First-principles data

Calculations on Mo<sub>4</sub>Se<sub>5</sub>Te<sub>3</sub> (P3m1, #156) with PBE+D3(BJ) yield an effective mass of electrons of 0.54 m_e.
With PBE, we obtain for Ba2NF (P-3m1) (+1.5% biaxial strain in the (0001) plane) (remark: doubtful) an effective mass of electrons of 0.32 m_e.